{"compound": "gas-phase reaction Zn(C2H5)2 → Zn(C2H5) + C2H5", "method": "a collision-limit estimate on r2SCAN-D4//PBE0-D3(BJ) with Lindemann falloff", "remark": "not checked against measurements", "log k upper limit (base 10, k in s⁻¹) at 300 °C and 100 Pa N2": -3.4}
{"compound": "the gas-phase reaction CH2CCHNH2 → CHCCHNH2 + H", "method": "a collision-limit estimate on r2SCAN-D4//PBE0-D3(BJ) with Lindemann falloff", "remark": "not checked against measurements", "log k upper limit (base 10, k in s⁻¹) at 300 °C and 100 Pa N2": -14.0}
{"compound": "the gas-phase reaction PtF4 → PtF3 + F", "method": "a collision-limit estimate on CCSD(T)//PBE0-D3(BJ) with Lindemann falloff", "remark": "not checked against measurements; the program warned about an electronic state; spin-orbit coupling is treated only roughly", "log k upper limit (base 10, k in s⁻¹) at 300 °C and 100 Pa N2": -9.5}